| Compound | Symmetry | Case | Method | Remark | Work function [eV] |
|---|---|---|---|---|---|
| B2 ScZn | Pm-3m | (110) surface, 9.3 Å film | r²SCAN | - | 3.87 |
| Hf₃Zr₂Se₁₀ | - | neutral vacancy on the Se sublattice (V_Se) (site 3 of 5) in a sheet, 30 atoms/cell | optB86b-vdW | doubtful | 4.91 |
| TiMoN | P4/nmm | (100) surface, film thickness 4.6 Å | GGA-PBEsol | - | 3.68 |
| Ba₂SrCa | P4mm | (110) surface, film thickness 6.8 Å | HSE | - | 2.35 |
| MnCo4Pd | P2/m | (110) surface, 8.9 Å film | HSE | - | 4.27 |
| SrAuCuGe₂ | I4̄m2 | (100) surface, film thickness 6.5 Å | GGA-PBEsol | - | 3.95 |
| KCrSeTe | R3m | (11-20) surface, 5.9 Å film | HSE | - | 3.88 |
| Ta₃Pd | Cmmm | (100) surface, film thickness 6.9 Å | mBEEF | - | 4.04 |